Simulation summary

When the gas-phase dissociative ionization e⁻ + Hdmamp → CH2NMe2 + (CH3)2COH⁺ + 2 e⁻ (parent molecule: 1-dimethylamino-2-methyl-2-propanol) is calculated with r2SCAN-D4//ωB97X-D3(BJ), the thermodynamic threshold (T = 0 K) is 9.05 eV.
We ran r2SCAN-D4//ωB97X-D3(BJ) on ion-pair production in the gas phase (e + SiH2Cl2 → SiH2Cl⁺ + Cl⁻ + e) (remark: not checked against measurements) and found that its thermodynamic threshold (T = 0 K) is 9.08 eV.
When dissociative electron ionisation of an isolated CF2ClI molecule into CFClI⁺, atomic fluorine and 2 outgoing electrons is calculated with B2GP-PLYP-D3(BJ)//ωB97X-D3(BJ) (remark: this method's mean absolute error is over its lab check's limit), the thermodynamic threshold (T = 0 K) is 12.55 eV.
When the gas-phase dissociative ionization e⁻ + SnHEt2 → SnHEt⁺ + C2H5 + 2 e⁻ is calculated with ωB97M-V//ωB97X-D3(BJ) (remark: not checked against measurements), the thermodynamic threshold (T = 0 K) is 9.38 eV.
When the gas-phase dissociative electron attachment e⁻ + FeCpCl → FeCl + Cp⁻ is calculated with B2GP-PLYP-D3(BJ)//ωB97X-D3(BJ) (remark: not checked against measurements; a ground state's spin is unsure), the thermodynamic threshold (T = 0 K) is 1.94 eV.
When the electron-induced loss of a singly charged fluorine cation from gas-phase CoF(NH2) leaving neutral Co(NH2) and 2 free electrons is calculated with ωB97M-V//ωB97X-D3(BJ) (remark: not checked against measurements; spin-contaminated), the thermodynamic threshold (T = 0 K) is 22.74 eV.
We ran B2GP-PLYP-D3(BJ)//ωB97X-D3(BJ) on the gas-phase dissociative ionization e⁻ + GaF3(NCMe) → GaF3⁺ + MeCN + 2 e⁻ (NCMe: acetonitrile) (remark: not checked against measurements) and found that its thermodynamic threshold (T = 0 K) is 15.27 eV.
When the gas-phase ion-pair formation e⁻ + ZrCl3(OEt) → ZrCl3⁻ + OEt⁺ (rearranged) + e⁻ is calculated with B2GP-PLYP-D3(BJ)//ωB97X-D3(BJ) (remark: not checked against measurements; a ground state's spin is unsure; spin-contaminated), the thermodynamic threshold (T = 0 K) is 10.12 eV.